Simulation summary

CaY2PuN4 (space group P2/m) by r2SCAN → D(EF) with spin-orbit interaction 0.007 per eV per atom
ScAuSi (space group P63mc) by r2SCAN → worst-axis ρ0λ 156 ×10⁻¹⁶ Ω m²
C16H24Cu3N2O22 (space group P-1) by r2SCAN+rVV10 → computed band gap 1.11 eV
FeAsSe (space group P21) by r2SCAN → computed band gap 0.79 eV; vs experiment: FeAsSe (arsenopyrite type, P21/c): band gap = 0.6 eV (ceramic, thermal gap, from resistivity at 600-900 K, resistivity vs temperature)
Sr3Ga2P4 (space group C2/c) by r2SCAN shifted to the HSE06 gap → refractive index n (λ → ∞) 2.86, ε_inf 8.16, 589 nm refractive index 3.28, birefringence in the long-wavelength limit 0.167, Δn(589 nm) 0.261, threshold energy for direct absorption of 1 per micrometer 2.31 eV
HfZrAuIn (space group P4mm) by r2SCAN → D(EF) with spin-orbit interaction 0.71 per eV per atom
C5H6AgN3O2 (space group Fdd2) by r2SCAN+rVV10 → B/G 1.92, longitudinal sound velocity vL 4.19 km s⁻¹, transverse wave speed cT 2.32 km s⁻¹, mean sound speed 2.59 km s⁻¹, Debye temp. 348 K, minimal lattice thermal conductivity (k_min) 1.0 W/mK
La2Co5B4 (space group C2/m) by r2SCAN → volume 12.6 Å^3/atom
Tl(HF)2(AsF6) (space group C2/m) by r2SCAN → main component Vzz of the EFG tensor at Tl -5.15 ×10²¹ V/m², ηQ(Tl) 0.96, main component Vzz of the EFG tensor at As 2.36 ×10²¹ V/m², ηQ(As) 0.53, magnitude of CQ(As) 17.7 MHz, As NQR frequency ν_NQR (highest line) 9.26 MHz
Sc2Ir5GaB2 (space group P4/mbm) by r2SCAN → plasma energy ħω_p 1.67 eV, rms band velocity at the Fermi level 3.51 ×10⁵ m/s, ρ·λ 73.2 ×10⁻¹⁶ Ω m², smallest principal plasma frequency 0.71 eV, maximum Drude plasma frequency 2.71 eV, ρλ product along the best axis 31.0 ×10⁻¹⁶ Ω m²
Ca6Al7 (space group R-3m) by r2SCAN → E_form -0.21 eV/atom
Sc3RuGa3Sn2 (space group P-62m) by r2SCAN → number of 3d electrons per scandium atom in filled states 1.8, barycentre of the filled part of the Sc 3d band referenced to the Fermi energy -1.93 eV, number of 4d electrons per ruthenium atom in filled states 7.5, barycentre of the filled part of the Ru 4d band referenced to the Fermi energy -2.08 eV, number of 4s electrons per gallium atom in filled states 1.1, barycentre of the filled part of the Ga 4s band referenced to the Fermi energy -6.80 eV